DFT results

DFT-r2SCAN run on tetragonal Cd4Bi2O (space group I4/mmm) finished: formation energy per atom = -0.20 eV atom⁻¹
OFR2 run on cubic Ca3MgO (space group Pm-3m) finished: formation energy per atom = -1.18 eV atom⁻¹
SevenNet-l3i5+D3(BJ) (machine-learned potential) run on monoclinic AuBi3O6 (space group P2/m) finished: formation energy per atom = -1.02 eV atom⁻¹
DFT (LDA) run on tetragonal InAuSn (space group I4/mmm) (remark: doubtful: it includes the strain energy of another functional's geometry) finished: formation energy per atom = -0.05 eV atom⁻¹
SevenNet-0 (machine-learned potential) run on rhombohedral InAl4N2Sb3 (space group R3m) (remark: doubtful: it relaxed to a cell whose proportions differ from the given one's by over 8%) finished: formation energy per atom = -0.07 eV atom⁻¹
DFT-HSE06 run on CrHfCN (space group P21/c) (remark: doubtful: it includes the strain energy of another functional's geometry) finished: formation energy per atom = -0.81 eV atom⁻¹
MACE-MPA-0 (machine-learned potential) run on orthorhombic Mn3Pt4Ni (space group Cmmm) finished: formation energy per atom = -0.37 eV atom⁻¹
r2SCAN+D3(BJ)-ATM+SOC run on trigonal TaSn4S6Se4 (space group P3m1) finished: formation energy per atom = -0.60 eV atom⁻¹
WC run on hexagonal ScFeSb (space group P63mc) (remark: doubtful: it includes the strain energy of another functional's geometry) finished: formation energy per atom = -0.50 eV atom⁻¹
DFT-r2SCAN run on monoclinic ordered Mo0.5W2.5Ta (space group Pm) finished: formation energy per atom = -0.08 eV atom⁻¹
DFT-PBEsol run on Sr2LaO3F (space group P4/nmm) finished: formation energy per atom = -3.01 eV atom⁻¹
PET-OMAD-S (machine-learned potential) run on MgSnTe2 (space group P4/nmm) finished: formation energy per atom = -0.54 eV atom⁻¹
r2SCAN-L run on Ti3Ag3Ir2 (space group R-3m) (remark: doubtful: it includes the strain energy of another functional's geometry) finished: formation energy per atom = -0.05 eV atom⁻¹
DFT-PBEsol run on monoclinic Ti3Pt2NiSi3 (space group Cc) finished: formation energy per atom = -0.91 eV atom⁻¹
DFT-PBEsol run on Zr2Cu3AgSn4 (space group C222) finished: formation energy per atom = -0.06 eV atom⁻¹
revTPSS run on CdZr2Mo (space group P4/mmm) finished: formation energy per atom = -0.13 eV atom⁻¹
DFT (LDA) run on tetragonal AgH4WNTe4 (space group I-4) finished: formation energy per atom = -0.16 eV atom⁻¹
MACE-MPA-0 (machine-learned potential) run on tetragonal NbWFe2Co8 (space group P-4m2) finished: formation energy per atom = -0.01 eV atom⁻¹
DFT-HSE06 run on tetragonal Ag2NiSn (space group P4/nmm) (remark: doubtful: it relaxed to a cell whose proportions differ from the given one's by over 8%) finished: formation energy per atom = -0.05 eV atom⁻¹
DFT-HSE06 run on ZrTiAg8 (space group C2/m) finished: formation energy per atom = 0.05 eV atom⁻¹
optB86b-vdW run on cubic ZrCo5 (space group F-43m) finished: formation energy per atom = -0.15 eV atom⁻¹
PET-MAD-S 1.6 (machine-learned potential) run on NaLuRhSb (space group P-42m) finished: formation energy per atom = -0.53 eV atom⁻¹
DFT (LDA) run on hexagonal Ni7Cu2 (space group P-62m) (remark: doubtful: it includes the strain energy of another functional's geometry) finished: formation energy per atom = 0.10 eV atom⁻¹
DFT-PBEsol run on InGa3Al3As7 (space group R3m) finished: formation energy per atom = -0.34 eV atom⁻¹
TM run on orthorhombic Hg3ZnS2Se2 (space group Cmm2) (remark: doubtful: it includes the strain energy of another functional's geometry) finished: formation energy per atom = -0.25 eV atom⁻¹
WC run on monoclinic Cd6Zn4Se2TeS7 (space group Pm) (remark: doubtful: it includes the strain energy of another functional's geometry) finished: formation energy per atom = -0.59 eV atom⁻¹
PET-OMat-S (machine-learned potential) run on orthorhombic FeCoPCl (space group Pmm2) (remark: doubtful: it includes the strain energy of another functional's geometry) finished: formation energy per atom = -0.17 eV atom⁻¹
PET-OMAD-S (machine-learned potential) run on Ga4PAs3 (space group Amm2) finished: formation energy per atom = -0.33 eV atom⁻¹
DFT-PBEsol run on Ta2VSiC4 (space group P3m1) finished: formation energy per atom = 0.05 eV atom⁻¹
DFT (LDA) run on tetragonal LaOs2Cd2C (space group P4/mmm) finished: formation energy per atom = 0.11 eV atom⁻¹
vdW-DF2 run on triclinic C10H6Cl2CuI4N2 (space group P-1) (remark: doubtful: it includes the strain energy of another functional's geometry) finished: formation energy per atom = -0.13 eV atom⁻¹
DFT-PBEsol run on tetragonal BaScSiF (space group P4/nmm) finished: formation energy per atom = -1.76 eV atom⁻¹